First-principles data

Crystal  Symmetry  Theory  Result
Hf2CoPt9  P4/mmm  DFT (r2SCAN)  nearest neighbours (Co–Pt) 2.76 Å; nearest neighbours (Pt–Pt) 2.76 Å; nearest neighbours (Hf–Pt) 2.78 Å
V₂Ti₂Li₃O₈  C2/m  r2SCAN+U  nearest neighbours (V–O) 1.97 Å; nearest neighbours (Ti–O) 1.98 Å; nearest neighbours (Li–O) 2.07 Å
La6Pt5Au  C2/m  DFT (r2SCAN)  nearest neighbours (La–Pt) 2.93 Å; nearest neighbours (La–Au) 3.11 Å
In₂Zn₃Se₆  R3  r2SCAN+rVV10  nearest neighbours (Zn–Se) 2.39 Å; nearest neighbours (In–Se) 2.58 Å
InAu₅Si  P4/mmm  DFT (r2SCAN)  nearest neighbours (Au–Si) 2.58 Å; nearest neighbours (Au–Au) 2.87 Å; nearest neighbours (Au–In) 2.95 Å
AgPt₂La₅  I4/mcm  DFT (r2SCAN)  nearest neighbours (La–Pt) 3.05 Å; nearest neighbours (La–Ag) 3.46 Å
CoGdH₆  R3̄m  DFT (r2SCAN)  nearest neighbours (Co–H) 1.51 Å; nearest neighbours (Gd–H) 2.40 Å
Ca₂Mg₅Si₈O₂₄H₂  C2/m  DFT (r2SCAN)  nearest neighbours (H–O) 0.96 Å; nearest neighbours (Si–O) 1.59 Å; nearest neighbours (Mg–O) 2.02 Å; nearest neighbours (Ca–O) 2.32 Å